Calculated properties

TbVO₃ (Pnma) / r2SCAN+rVV10 (remark: 4f moments left out) / net magnetization: 0.0 μ_B/atom
chalcopyrite CdGeP₂ (I4̄2d) / r2SCAN+rVV10 / crystallographic density Dx: 4.62 g/cm^3 / energy above the lowest-energy combination of other phases: -24 meV atom⁻¹ / crystal binding energy relative to isolated atoms: 3.28 eV/atom; vs experiment: density = 4.48 g/cm³ (chalcopyrite)
CrZrTe₄(001) surface (P2/m) / r2SCAN+rVV10 / electron work function: 5.4 eV
V6CoSi (Pm-3), (100) surface / r²SCAN / E_surf: 2.6 J m⁻²
Rb₂Zn₂O₃ (C2/m) / r²SCAN / E_f: -1.5 eV/atom
PbHfO₃(110) surface (I4/m) / r²SCAN / E_surf: 0.3 J m⁻²
NiGa₁₅Si₈Te₈ (C2) / r2SCAN+rVV10 / modulus of rigidity: 30 GPa / Young's modulus E: 76 GPa
La₉As₅O₅(001) surface (P4/n) / RPBE / RPBE-calculated hydrogen adsorption energy ΔE_H*: -0.34 eV
ReTe₂(001) surface (P1̄) / r2SCAN+rVV10 / electron affinity χ from a semilocal functional: 3.97 eV / ionization potential (semilocal DFT): 4.06 eV
KPd₃Hg₂ (P6/mmm) / r²SCAN / modulus of rigidity: 36 GPa / Young's modulus E: 94 GPa
RbWOBr₄ (C2) / r2SCAN+rVV10 / volume per atom: 28 Å^3/atom
Lu₅Ge₃(0001) surface (P6₃/mcm), alternative termination / r²SCAN / E_surf: 1.4 J m⁻²